We ran HSE06 on monoclinic SrLaMgTaO6 [P21, No. 4] and found that its volume is 12.7 Å³ per atom.